DFT results

Q: What does DFT (PBEsol) give for Al₆CuNiPt₂ (Cm) (remark: without LO-TO splitting)?
A: The highest Γ-point phonon frequency is 413 cm⁻¹.

Q: What does PET-OMat-S (machine-learned potential) give for CrIr2 (Cmcm) (remark: without LO-TO splitting)?
A: The highest Γ-point phonon frequency is 277 cm⁻¹.